DFT results

At the r²SCAN level, As_Si substitutional defect at the coincidence-site interface of tetragonal-phase WSi<sub>2</sub>(110) and N-terminated TiN(111) (site of lowest segregation energy, one solute atom per 0.71 nm², near-coincidence match of 4:9 surface cells, in-plane rotation 0.2°, misfit accommodated by straining TiN 1.2% and 0.4%) (remark: an idealized interface, with no sites tried inside the TiN) shows a nearest Si neighbor distance of the As solute of 2.61 angstrom, a nearest W neighbor distance of the As solute of 2.63 angstrom, a nearest N neighbor distance of the As solute of 3.50 angstrom, a Bader charge on the As solute atom of -0.45 e and an arsenic solute atomic volume from Voronoi analysis of 16.8 Å^3. At the scalar-relativistic r2SCAN level, the sodium–nickel neutral-atom pair in isolation (lowest state found, positive when the dipole vector (− to +) points toward Ni) shows a μ at 0.15 Å separation of -3.22 D, a μ at 0.2 Å separation of -2.99 D, a μ at 0.25 Å separation of -2.71 D, a μ at 0.3 Å separation of 1.17 D, a μ at 0.35 Å separation of 1.17 D and a μ at 0.4 Å separation of 1.16 D.